Calculated properties

[r2SCAN+SOC] CoNi [Pm-3m]: net spin moment = 1.3 μ_B/atom; vs measured: CoNi (Fm-3m): saturation moment per atom 1.2 μB (extrapolated to 0 K and infinite field, magnetic induction)
[PBEsol+SOC] MgErNi4 [F-43m]: net spin moment = 0.5 μ_B/atom
[DFT-r2SCAN] Ta4CrFe3 [I4/mmm], I4/mmm order with 42% unlike pairs: net spin moment = 0.3 μ_B/atom
[DFT-r2SCAN] C10H10FeN4O10 [P-1], at p = 4.5 GPa: net spin moment = 0.1 μ_B/atom
[DFT-HSE06] copper(II) hexafluorotitanate [Immm], same cell size and shape as CuZrF6: net spin moment = 0.1 μ_B/atom
[EV93] MnPd [P4/mmm], ε_biax = +1% in the (001) plane (remark: not the ground state): net spin moment = 2.2 μ_B/atom
[DFT-r2SCAN] CrRh3 [Pm-3m], ε_biax = -2% in the (001) plane: net spin moment = 0.4 μ_B/atom
[DFT-HSE06] BaV2SnO6 [P4/mmm]: net spin moment = 0.2 μ_B/atom
[DFT-PBEsol] Fe6PtPd [Fm-3m]: net spin moment = 2.1 μ_B/atom
[DFT-PBEsol] Hf3Co8Au [R3m]: net spin moment = 0.5 μ_B/atom
[DFT-r2SCAN] TaNi [Pm-3m], same cell size and shape as TaCu: net spin moment = 0.4 μ_B/atom
[DFT-HSE06] ScTi2VO6 [R3] (remark: doubtful: the run may have ended in a false, metastable or unconverged electronic or spin state): net spin moment = 0.2 μ_B/atom
[DFT (LDA)] VCrMnGe [F-43m]: net spin moment = 0.1 μ_B/atom
[DFT-PBEsol] EuSrTi2O6 [I-42m], at p = 4 GPa: net spin moment = 0.7 μ_B/atom
[SCAN] Mn3B [Pnma]: net spin moment = 2.5 μ_B/atom
[LDA (VWN)] Al5MoRh4 [P4/mmm], same cell size and shape as Ti5MoRh4: net spin moment = 0.0 μ_B/atom
[DFT (LDA)] TiMoS2Te2 [P-6m2], ε_biax = +1.5% in the (0001) plane (remark: doubtful: the smearing may have much effect on the result): net spin moment = 0.0 μ_B/atom
[DFT-HSE06] Fe2PtAl3 [P4/mmm], [100] axis strained uniaxially by +1%: net spin moment = 0.0 μ_B/atom
[DFT-HSE06] Fe3CoNi8 [Cmmm], ε_biax = +1% in the (001) plane: net spin moment = 1.5 μ_B/atom
[PBEsol+SOC] UPt [Cmcm], +2.4% biaxial strain in the (001) plane (remark: doubtful: a label or description may not fit the structure that was computed): net spin moment = 0.3 μ_B/atom; vs measured: unstrained UPt (CrB type, Cmcm): saturation moment per atom 0.1 μB (approximate, magnetization)
[PBEsol+U] vanadium monotelluride [Cmcm], ε_biax = +1% in the (001) plane: net spin moment = 0.0 μ_B/atom
[r2SCAN+D3(BJ)] MgVI4 [P2/m]: net spin moment = 0.5 μ_B/atom
[DFT-PBEsol] RhCoPtAl [Pmmm], spins 120° spiral: net spin moment = 0.0 μ_B/atom
[vdW-DF-cx] MnP2Se2 [P-3m1]: net spin moment = 0.4 μ_B/atom
[DFT-HSE06] InMnGaF6 [P312]: net spin moment = 0.6 μ_B/atom
[DFT-r2SCAN] MnC18N5H16O4 [P-1], +3% uniaxial strain along [001]: net spin moment = 0.1 μ_B/atom
[DFT (LDA)] L11 PtCo [R-3m]: net spin moment = 1.0 μ_B/atom; vs measured: PtCo (tetragonal, P4/mmm): saturation moment per atom 1.18 μB
[DFT-HSE06] iron trifluoride [Pm-3m], ↑↓↑↓ spin order: net spin moment = 0.0 μ_B/atom
[r2SCAN+D3(BJ)] C4H12Br4FeN [F-43m]: net spin moment = 0.2 μ_B/atom
[r2SCAN+rVV10] ScBi3Ru2O9 [C2/m]: net spin moment = 0.2 μ_B/atom
[PBEsol+U+SOC] UCu2As2 [P-3m1]: net spin moment = 0.3 μ_B/atom
[DFT-PBEsol] Nb2MnFeIr2Al2 [P-4m2], +0.75% biaxial strain in the (001) plane: net spin moment = 0.1 μ_B/atom